Simulation summary

## Rh (100)/Cu3VS4 (100) interface, coincidence cell 2
r2SCAN+rVV10 results
minimum interfacial distance: 2.31 Å
interface dipole: -0.00129 eV

## GaAs (110) on a perovskite CaSnO3 (001) substrate
r2SCAN+rVV10 with HSE06 band edges results
valence band offset Ev(GaAs) − Ev(CaSnO3): 3.57 eV
conduction band offset Ec(GaAs) − Ec(CaSnO3): 0.671 eV

## Zr (0001)/PbF2 (111) interface
r2SCAN+rVV10 results
minimum interfacial distance: 2.10 Å
interface dipole: 0.445 eV

## Zr (10-11)/CaS (100) Schottky contact, coincidence cell 2
r2SCAN+rVV10 with HSE06 band edges results
remark: this method failed a lab check: a barrier's change between two metals on one substrate
φBn: 0.621 eV
φBp: 2.77 eV

## Ba3In2O6 (001) on a GaAs (100) substrate
r2SCAN+rVV10 with HSE06 band edges results
valence band offset Ev(Ba3In2O6) − Ev(GaAs): -2.10 eV
conduction band offset Ec(Ba3In2O6) − Ec(GaAs): -1.29 eV

## Fm-3m Ag(111) on Fm-3m Na2S(111)
r2SCAN+rVV10 results
remark: this method failed a lab check: work of separation
ideal work of separation: 0.474 J m⁻²

## In0.3125Ga0.6875As0.5P0.5–GaAs0.8125P0.1875 heterointerface grown on GaAs(001)
HSE06 + spin-orbit coupling results
conduction band offset Ec(GaAs0.8125P0.1875) − Ec(In0.3125Ga0.6875As0.5P0.5): 0.102 eV
valence band offset Ev(In0.3125Ga0.6875As0.5P0.5) − Ev(GaAs0.8125P0.1875): -0.102 eV
theoretical energy gap of In0.3125Ga0.6875As0.5P0.5: 1.46 eV
theoretical energy gap of GaAs0.8125P0.1875: 1.46 eV

## TiAl3 (101)/NbO2 (101) interface
r2SCAN+rVV10 results
remark: this method failed a lab check: work of separation
ideal work of separation: 2.38 J m⁻²

## bilayer SnSb2Te4
r2SCAN+rVV10 results
interfacial normal stiffness: 31.3 GPa/nm
shear stiffness: 17.1 GPa/nm
interlayer gap d_gap (nucleus to nucleus): 2.93 Å

## Ti2GaC (0001)/MgTe (11-20) Schottky contact
r2SCAN+rVV10 with HSE06 band edges results
remark: this method failed a lab check: a barrier's change between two metals on one substrate
φBn: 0.896 eV
φBp: 2.22 eV

## Al2Sr3As4 (C2/c)
r2SCAN+rVV10 results
shear modulus G: 31 GPa
E: 77 GPa

## SiSe2 (010)/InAs (110) interface, coincidence cell 3
r2SCAN+rVV10 results
ideal work of separation: 0.240 J m⁻²
minimum interfacial distance: 3.21 Å
interface dipole: -0.405 eV